First-principles data

Formula, System, Theory, Remark, Result
oxygen vacancy with incorporated nitrogen near the interface between amorphous SiO2 and the amorphous InGaZnO4 beneath it, at a depth of 0.3 Å in amorphous SiO2 from interface 1, DFT (r2SCAN), one site in one model; a metastable level in HSE06; the defect moves or rebonds away from this site; a nearby site is lower; a lower state of another sort isn't counted; includes a wider rearrangement of the stack; an unsure charge correction; its depth differs with its charge; the same calculation in HSE06 missed its lab check, (+4/+3) charge transition level above the VBM of amorphous InGaZnO4 0.35 eV
interstitial Cu atom in the vicinity of the a-Al2O3/a-InGaZnO4 interface, "1.2 Å inside a-InGaZnO4 from interface 1, O coordination number 4 (q = +3) and 3 (q = +1)", HISS, one site in one model, (+2/+1) charge transition level above the VBM of amorphous InGaZnO4 2.44 eV